Computed values

[HSE06-D3(BJ)//r2SCAN+rVV10] strained Si(001)-2x1:H (−1.5% in-plane, negative for compression), reaction Ge2H6(g) + H* → GeH3* + GeH4(g) (exchange with a surface group; the molecule's Ge atom gives one of its own H atoms to the leaving group, and takes the surface's) at a surface Si atom, 2.29 nm² cell (remark: not checked against measurements): adsorption energy before reaction, E(adsorbed) − E(separated) = -0.52 eV, overall reaction energy, from separated reactants to separated products = -0.26 eV, energy of reaction from isolated reactants to adsorbed products, before any product desorbs = -0.49 eV, desorption energy of the volatile product = 0.23 eV
[rev-vdW-DF2//r2SCAN+rVV10] α-quartz SiO₂(0001) with a surface F density of 9.7 nm⁻², etch step (*O)2SiF2 + CH3F(g) → (*O)SiF3 + *OCH3 (CH3F breaking the Si-O back bond), 1.44 nm² cell (remark: not checked against measurements): E_ads = E(surface + reactant) − E(surface) − E(reactant) = -0.18 eV, reaction energy from separated reactants to product = 0.51 eV, E(product) − E(separated reactants) at the best site found = 0.42 eV